Calculated properties

At the harmonic transition-state theory on rev-vdW-DF2 level, the reaction Si3H8* → SiH3SiH2* + SiH3* on Si-terminated NiSi2(111) precovered with 1.7 PF3 per nm² (1.15 nm² cell) (remark: this method missed its lab check on clean surfaces' barriers; any barrier to entering the layer is left out; only an estimate, as no saddle converged) shows a log10 of the reactive sticking probability at 300 °C, assuming no blocking by the layer of -6.6.

According to LAK on r2SCAN geometries, an O atom (bonded to 1 Ga and 3 Zn; 2.74 Å from the defect) at an O vacancy holding one H (charge +1; as H on metal; the missing O was bonded to 4 Zn; nearest metals Zn at 1.9 Å, Zn at 2.0 Å, Zn at 2.0 Å, Zn at 2.4 Å and Zn at 3.1 Å) in amorphous gallium-zinc oxide (1:5 Ga:Zn) (remark: such values missed their lab check; a learned potential made the glass; the sign means little, as η is near 1) has a C_Q (e²qQ/h) of ¹⁷O of -2.02 MHz.

According to HSE06 on r2SCAN geometries, an O atom (bonded to 2 In and 2 Zn; 2.71 Å from the defect) at interstitial H (charge +1; as a hydroxyl; nearest metals In at 2.4 Å, In at 2.6 Å, Zn at 2.8 Å, In at 2.8 Å and In at 2.8 Å) in amorphous indium-zinc oxide (5:1 In:Zn) (remark: such values missed their lab check; a learned potential made the glass; the sign means little, as η is near 1) has a C_Q (e²qQ/h) of ¹⁷O of -3.74 MHz.

At the RPBE at r2SCAN's lattice level, N substituting for O complexed with Zr substituting for Sc in cubic scandium oxide (Ia-3) (charge state -2, C1 symmetry) shows an average distance between the defect N atom and 3 neighboring Sc atoms of 2.087 Å.

According to a mean-field microkinetic model on rev-vdW-DF2 (worse than guessing on published processes), the Ru(acac)3/Al(CH3)3 thermal ALD process for RuAl on Al/Ru-terminated RuAl(110) (doses: 10 Pa for 2 s then 100 Pa for 10 s, with 5 s purges, acac: acetylacetonate) (remark: this model missed its lab check; the precursor already loosens a ligand as it lands; the model has no sink for the precursor's carbon, so any that stays limits growth; no growth of RuAl, with solid C favoured; that may be false, as this functional puts deposition too far uphill) has a net number of Al atoms deposited per unit area per cycle at 200 °C of 0.0054 atoms/nm², a net number of Ru atoms deposited per unit area per cycle at 200 °C of 0.00 atoms/nm², a net number of Al atoms deposited per unit area per cycle at 300 °C of 0.018 atoms/nm², a net number of Ru atoms deposited per unit area per cycle at 300 °C of 0.00 atoms/nm², a net number of Al atoms deposited per unit area per cycle at 400 °C of 0.025 atoms/nm² and a net number of Ru atoms deposited per unit area per cycle at 400 °C of 0.00 atoms/nm².

According to r2SCAN on HSE06 geometries, In substituting for Ga complexed with Mn substituting for Ga in wurtzite gallium nitride (charge -1, spin 5/2, about Cs symmetry, nucleus: Ga with 4 N at 1.89 to 1.96 Å, 3.24 Å from the atom with the most spin, mean of 2 alike) (remark: the isotropic part lacks core polarization; in a test radical the isotropic part was over 25% off the all-electron value) has a ⁶⁹Ga isotropic hyperfine coupling of 12.6 MHz and an axial hyperfine coupling constant b of ⁶⁹Ga (with A∥ = a + 2b) of 0.58 MHz.

According to r2SCAN ΔSCF on r2SCAN+rVV10 geometries, a Mo atom (bonded to O and 4 Cl, and to O of the surface) of intact adsorbed MoOCl4 on bare monoclinic ZrO2(-111) (coverage 0.75 per nm²) (remark: not checked against measurements; partly dissociated, with a bond stretched by over 18%; less sure, as electrons probably drifted into a level that the hole pulls down; less sure for a transition metal in a compound) has a Mo 3d5/2 BE relative to that of Mo coordinated to O and 4 Cl in MoOCl4 vapor of -2.34 eV and a CLS_FS of Mo 3d5/2 with respect to Mo bonded to O and 4 Cl in gaseous MoOCl4 of -1.46 eV.

According to r2SCAN on HSE06 geometries, In at a substitutional site complexed with S at a substitutional site in diamond cubic silicon (Fd-3m) (charge 0, spin 1/2, about C3v symmetry, nucleus: Si with 4 Si at 2.35 to 2.36 Å, 5.86 Å from the atom with the most spin, mean of 3 alike) (remark: probably depends on the cell's size; the isotropic part lacks core polarization) has a Fermi-contact hyperfine coupling a for silicon-29 of -16.3 MHz and an anisotropic ²⁹Si hyperfine constant b (A∥ = a + 2b) of -0.31 MHz.

According to DD-PBE0 on HSE06 geometries, P on the In site complexed with P on the In site in zinc-blende indium phosphide (F-43m) (charge -1, spin 1/2, about C1 symmetry, nucleus: In with 4 P at 2.55 to 2.58 Å, 3.83 Å from the atom with the most spin) (remark: this charge is never the stable one; the isotropic part lacks core polarization) has an A_iso(¹¹⁵In) of 187 MHz and an axial hyperfine parameter b for indium-115 (with A∥ = a + 2b) of 5.43 MHz.

According to r2SCAN, Pt interstitial in a-Ta50C25N25 (geometry-optimized from the largest cavities, site average) (remark: this method missed its lab check; a learned potential made the glass; other atoms move most in some hops; the glass settled further at some sites; an estimate, as the glass settled further at some sites; single hops understate the barrier to diffusion) has a solution energy at the saddle point of the lowest-barrier hop, relative to bulk Pt of 2.01 eV.

At the rev-vdW-DF2 level, the dissociation of adsorbed SiHCl3 into adsorbed SiHCl2 and Cl on I-covered, Si-terminated tetragonal MoSi2(112) (5.6 I nm⁻²) (supercell area of 1.24 nm²) (remark: this method missed its lab check on clean surfaces' barriers; the surface itself rearranges; the layer rearranges into a higher form than its reference, and a lower one may exist; the barrier may be too high, as the path starts above the reactants' lowest state; the search may have missed a lower arrangement of the layer) shows a reverse reaction barrier with respect to separately adsorbed products of 1.24 eV.

At the PBEsol + Kubo-Greenwood level, vacancies created by randomly removing Si atoms in dicobalt silicide (Pnma) (19% of Si sites or 6.2 defects per 100 total sites, initial magnetic moments parallel, no phonons, isotropic average) (remark: may be somewhat high, as the method gives the perfect crystal a resistivity too; unreliable and perhaps mostly an artifact, as the method gives even the perfect crystal a sizable resistivity; the host has few or slow carriers, so it may be off severalfold; any ferromagnetism of this host is weak, and may not be real; not fully relaxed) shows a single-spin-channel residual resistivity ρ_0 (spin parallel to the initial magnetisation) of 190 μΩ cm and a spin-down residual resistivity (spin antiparallel to the initial moments) of 300 μΩ cm.